Computed values

r2SCAN predicts that C5MnTa4 [R-3m, no. 166] has an incompressibility of 289 GPa.